At the PBE level, BaUAu4 in P6/mmm shows a D_calc of 12.42 g cm⁻³, a decomposition energy (negative if stable) of 81 meV per atom, an atomisation energy per atom of 3.85 eV atom⁻¹ and a total density of states (TDOS) at EF of 1.28 per eV per atom. According to r2SCAN, hexagonal RhNb₃S₆ in P6₃22 has a D_calc of 5.46 g cm⁻³, a decomposition energy (negative if stable) of -1 meV per atom, an atomisation energy per atom of 5.44 eV atom⁻¹ and a total density of states (TDOS) at EF of 0.29 per eV per atom. At the r2SCAN level, tetragonal CsCu₄Se₄ in I4/m shows a D_calc of 5.78 g cm⁻³, a decomposition energy (negative if stable) of 60 meV per atom, an atomisation energy per atom of 3.34 eV atom⁻¹ and a total density of states (TDOS) at EF of 0.67 per eV per atom. According to PBEsol, monoclinic PbHgF₆ in P2₁/m has a D_calc of 8.23 g cm⁻³. At the r2SCAN level, rhombohedral Ti₂VB₆ in R3̄m shows a D_calc of 4.73 g cm⁻³, a decomposition energy (negative if stable) of 6 meV per atom, an atomisation energy per atom of 6.68 eV atom⁻¹ and a total density of states (TDOS) at EF of 0.28 per eV per atom. According to r2SCAN+rVV10, tetragonal EuICl in P4/nmm has a D_calc of 5.77 g cm⁻³ and an atomisation energy per atom of 4.10 eV atom⁻¹. According to r2SCAN+rVV10, orthorhombic K₂MnS₂ in Ibam has a D_calc of 2.51 g cm⁻³, a decomposition energy (negative if stable) of -39 meV per atom and an atomisation energy per atom of 3.64 eV atom⁻¹. According to r2SCAN, NiPdIn2 in C2/m has a D_calc of 9.20 g cm⁻³, a decomposition energy (negative if stable) of 47 meV per atom, an atomisation energy per atom of 3.74 eV atom⁻¹ and a total density of states (TDOS) at EF of 0.41 per eV per atom. At the r2SCAN level, orthorhombic CsMoO₂N in Pbcm shows a D_calc of 4.34 g cm⁻³, a decomposition energy (negative if stable) of 63 meV per atom and an atomisation energy per atom of 5.02 eV atom⁻¹. At the r2SCAN level, cubic Ba₂PbBiO₆ in Fm3̄m shows a D_calc of 8.04 g cm⁻³, a decomposition energy (negative if stable) of 11 meV per atom, an atomisation energy per atom of 4.57 eV atom⁻¹ and a total density of states (TDOS) at EF of 0.08 per eV per atom. According to r2SCAN, ZrAl in P6mm has a D_calc of 5.07 g cm⁻³, a decomposition energy (negative if stable) of 104 meV per atom, an atomisation energy per atom of 5.08 eV atom⁻¹ and a total density of states (TDOS) at EF of 0.55 per eV per atom. As measured, ZrAl (Cmcm) has a density of 5.022 g/cm³ (X-ray density). According to PBE, alpha-GaPO4 in P3121 has a D_calc of 3.35 g cm⁻³, a decomposition energy (negative if stable) of 12 meV per atom and an atomisation energy per atom of 5.19 eV atom⁻¹. In experiments on GaPO4 (P3121), the density is 3570 kg/m³. At the r2SCAN level, hexagonal FePd₇ in P6₃/mmc shows a D_calc of 11.31 g cm⁻³, a decomposition energy (negative if stable) of 37 meV per atom, an atomisation energy per atom of 4.25 eV atom⁻¹ and a total density of states (TDOS) at EF of 0.90 per eV per atom. At the r2SCAN+rVV10 level, orthorhombic Li₂BeGeO₄ in C222₁ shows a D_calc of 3.48 g cm⁻³, a decomposition energy (negative if stable) of 16 meV per atom and an atomisation energy per atom of 5.21 eV atom⁻¹. According to r2SCAN+rVV10, tetragonal Tl₂HgTe₄ in I4̄2d has a D_calc of 6.89 g cm⁻³, a decomposition energy (negative if stable) of 130 meV per atom and an atomisation energy per atom of 2.29 eV atom⁻¹. According to r2SCAN, monoclinic VMoB₄ in P2₁/m has a D_calc of 6.03 g cm⁻³, a decomposition energy (negative if stable) of 44 meV per atom, an atomisation energy per atom of 6.41 eV atom⁻¹ and a total density of states (TDOS) at EF of 0.31 per eV per atom. According to r2SCAN, orthorhombic SrSi₆N₈ in Imm2 has a D_calc of 3.47 g cm⁻³, a decomposition energy (negative if stable) of -4 meV per atom and an atomisation energy per atom of 5.84 eV atom⁻¹. According to r2SCAN+rVV10, orthorhombic Li₄TiS₄ in I222 (spin polarization neglected) has a D_calc of 1.93 g cm⁻³ and an atomisation energy per atom of 4.12 eV atom⁻¹. According to r2SCAN, orthorhombic CeCoZn in Pnma has a D_calc of 8.43 g cm⁻³, a decomposition energy (negative if stable) of 13 meV per atom, an atomisation energy per atom of 3.57 eV atom⁻¹ and a total density of states (TDOS) at EF of 0.81 per eV per atom. At the r2SCAN+rVV10 level, chalcostibite copper antimony disulphide in Pnma shows a D_calc of 5.04 g cm⁻³ and an atomisation energy per atom of 3.60 eV atom⁻¹. In the lab, CuSbS2 (Pnma) shows a density of 4.95 g/cm³ (chalcostibite, natural mineral). According to r2SCAN+U, triclinic Cs₂Co₃O₆ in P1 has a D_calc of 4.55 g cm⁻³ and a decomposition energy (negative if stable) of 129 meV per atom. According to r2SCAN+rVV10, monoclinic Sc₃Zr₂P₄ in C2/m has a D_calc of 4.08 g cm⁻³, a decomposition energy (negative if stable) of 90 meV per atom, an atomisation energy per atom of 5.77 eV atom⁻¹ and a total density of states (TDOS) at EF of 0.36 per eV per atom. According to r2SCAN, defect stannite HgIn₂Te₄ has a D_calc of 6.19 g cm⁻³, a decomposition energy (negative if stable) of -23 meV per atom and an atomisation energy per atom of 2.46 eV atom⁻¹. Experimentally, HgIn2Te4 (defect chalcopyrite (uncertain), I-4) has a density of 6.3 g/cm³. According to r2SCAN, triclinic SrB₈O₇N₄ in P1 has a D_calc of 2.68 g cm⁻³ and an atomisation energy per atom of 6.71 eV atom⁻¹. According to PBE, La2Fe2S5 in P21 has a D_calc of 5.00 g cm⁻³, a decomposition energy (negative if stable) of 126 meV per atom and an atomisation energy per atom of 5.06 eV atom⁻¹. Experiment gives La2Fe2S5 (Cmc21) a density of 4.76 g/cm³ (directly measured density). At the r2SCAN level, Mg2MnO4 in Imma shows a D_calc of 3.88 g cm⁻³, a decomposition energy (negative if stable) of 30 meV per atom and an atomisation energy per atom of 5.17 eV atom⁻¹. In the lab, Mg2MnO4 (Fd-3m) shows a density of 3630 kg/m³, or 3.63 g/cm³. According to r2SCAN+U, orthorhombic AlCr₂WO₈ in Imm2 has a D_calc of 6.18 g cm⁻³ and a decomposition energy (negative if stable) of 20 meV per atom. At the r2SCAN level, tetragonal ThOsIrSi₂ in P4/nmm shows a D_calc of 12.81 g cm⁻³, a decomposition energy (negative if stable) of 13 meV per atom, an atomisation energy per atom of 7.09 eV atom⁻¹ and a total density of states (TDOS) at EF of 0.48 per eV per atom. According to r2SCAN, tetragonal EuNi₂Ge₂ in I4/mmm has a D_calc of 8.16 g cm⁻³, a decomposition energy (negative if stable) of -33 meV per atom, an atomisation energy per atom of 4.45 eV atom⁻¹ and a total density of states (TDOS) at EF of 0.84 per eV per atom. At the r2SCAN level, orthorhombic TaMo₂B₄ in Immm shows a D_calc of 10.08 g cm⁻³, an atomisation energy per atom of 6.89 eV atom⁻¹ and a total density of states (TDOS) at EF of 0.34 per eV per atom. According to r2SCAN+rVV10, tetragonal CsLi₂Cl₃ in P4̄m2 has a D_calc of 2.84 g cm⁻³, a decomposition energy (negative if stable) of 32 meV per atom and an atomisation energy per atom of 3.49 eV atom⁻¹. According to r2SCAN, Ti3Ta5V16 in P-43m has a D_calc of 8.68 g cm⁻³, an atomisation energy per atom of 5.39 eV atom⁻¹ and a total density of states (TDOS) at EF of 1.78 per eV per atom.